DFT results

Crystal & Symmetry & System & Method & Remark & Result \\
\hline
amorphous In-Zn oxide (In:Zn = 1:5) & - & O atom (neighbours Zn at 1.95 Å (which has 4 O), Zn at 1.95 Å (4 O), Zn at 2.03 Å (5 O), Zn at 2.29 Å (4 O); 3.33 Å from the defect) at an O vacancy holding one H (charge +1; as H on metal; the missing O was bonded to 1 In and 3 Zn; nearest metals Zn at 2.1 Å, Zn at 2.2 Å, Zn at 2.4 Å, In at 2.4 Å and Zn at 3.1 Å) & LAK ΔSCF on r2SCAN geometries & not checked against measurements; a learned potential made the glass; without the cell's charged background, about 0.2 eV higher per unit of positive charge & oxygen 1s core-level binding energy minus its mean value in the film without defects 0.06 eV \\
SiO$_2$(101) (α-cristobalite, 4.9 single silanols/nm²) & - & band of the O-H stretch of weakly hydrogen-bonded OH bonded to Si (the lower in wavenumber of 2 such; one mode per cell) at the reacting site before the step O-H* + Hf(OEt)4 → O-Hf(OEt)3* + EtOH, 1.6 nm² cell & r2SCAN+rVV10 & such values missed their lab check in r2SCAN+rVV10; rough for a hydrogen-bonded group & anharmonic wavenumber ν̃_anh (Morse approximation) 3500 cm^-1 \\
the reaction H2O* + I* → HI* + OH* on Mo/Si-terminated tetragonal MoSi2(110) & - & - & r2SCAN+rVV10//rev-vdW-DF2 & not checked against measurements & reaction energy at infinite separation of the adsorbed species 0.88 eV \\
the gas-phase protolysis SiF(NH2)3 + NH3 → Si(NH2)4 + HF & - & - & r2SCAN-D4//ωB97X-D3(BJ) & the same calculation in ωB97M-V missed its lab check on activation energies; the saddle lies below the separated products; part of the path wasn't followed, so the barrier may be higher & ΔH‡(298 K) relative to separated reactants on the singlet surface 86.0 kJ mol⁻¹ \\
a Si vacancy near the interface of SiO2 on Si0.75Ge0.25(110) strained to Si & - & 2.6 Å into the Si0.75Ge0.25 from interface 2, at a site bonded to 2 Ge + 2 Si & HSE06 & one site in one model; this method missed its lab check & position of the vertical -1 → -2 level above the top of the valence band of Si$_{0.75}$Ge$_{0.25}$ 1.07 eV; E(q = -2, geometry of q = -1) − E(q = -2, relaxed geometry) 0.22 eV; position of the vertical -2 → -1 level above the top of the valence band of Si$_{0.75}$Ge$_{0.25}$ 0.66 eV; E(q = -1, geometry of q = -2) − E(q = -1, relaxed geometry) 0.19 eV; offset ΔQ of the potential energy minima in the configuration coordinate diagram, -1/-2 2.8 amu^½ Å \\
hafnium zirconate (HfZrO$_4$) & #7 & Ga$_{Hf}$–La$_{Hf}$, polar orthorhombic phase, Hf and Zr in alternate (001) planes, charge -2 & r2SCAN & - & O Bader charge (one atom, 3.4 Å from the defect center) -1.32 e; O Bader charge (one atom, 3.5 Å from the defect center) -1.30 e; O Bader charge (one atom, 3.6 Å from the defect center) -1.32 e; O Bader charge (one atom, 3.8 Å from the defect center) -1.33 e; Hf Bader charge (one atom, 4.0 Å from the defect center) 2.65 e; O Bader charge (one atom, 4.0 Å from the defect center) -1.32 e \\
bare Ru(0001) & - & band of the symmetric Ru-N stretch of NH2 bonded to two Ru (one mode per cell) at the reacting site after the step NH3 → NH2* + H* (NH3 dissociates at a bond to H), 1.0 nm² cell & r2SCAN+rVV10 & not checked against measurements; the product may have lower forms & per-cell infrared absorption intensity for light polarized normal to the surface 0.6 km/mol \\
gas-phase protolysis MoHCp(CO)3 + HI → MoHI(CO)3 + CpH & - & - & ωB97M-V//ωB97X-D3(BJ) & this method missed its lab check on activation energies; the saddle lies below the separated products & ΔH‡(298 K) relative to separated reactants on the singlet surface 133.6 kJ mol⁻¹ \\